Computed values

Calculations on the (001) surface of WMo (P21/m) (15.6 Å film) with PBE yield a work function of 4.1 eV. With PBE, we obtain for InBi(001) (No. 129) (4.9 Å thick film) a work function of 4.3 eV. Calculations on ZrNi4As2(001) (No. 136) (7.4 Å thick film) with PBEsol yield a work function of 4.6 eV. With PW91, we obtain for ordered W0.5Mo0.5N(11-20) (No. 194) (5.7 Å thick film) a work function of 4.2 eV. With rVV10, we obtain for the (010) surface of TiVSi4 (Amm2) (8.6 Å film) a work function of 4.6 eV. Calculations on a (10-10) slab of MnPdGe (thickness ~10 Å, Pt replacing the outermost Pd atoms) with PBEsol yield a work function of 4.8 eV. With LDA, we obtain for a sheet of CuTe a work function of 4.7 eV. With PBE, we obtain for PdNiGeSi(100) (No. 31) (8.4 Å thick film) a work function of 4.6 eV.